Compound & Symmetry & Theory & Remark & Result \\
\hline
ordered Sc0.5In0.5N & P2/m & DFT-r2SCAN & - & computed Eg (direct) 2.032 eV \\
K2CdSiS3Te & Cm & PET-MAD-S 1.6 (machine-learned potential) & - & wavenumber of the lowest-lying optical phonon at the Brillouin zone centre (negative if imaginary) 41.29 cm^-1 \\
Cs2SrPb2Se4 & C2/m & DFT-HSE06 & without LO-TO splitting & highest Γ-point phonon frequency 180 cm^-1 \\
MnCo3Ga4 & P4/mmm & LDA (VWN) & - & average DOS within approximately ±0.2 eV of the Fermi level 0.569 states/eV per atom; spin polarization around the Fermi energy 0.27 %; maximum local spin moment 2.523 Bohr magnetons \\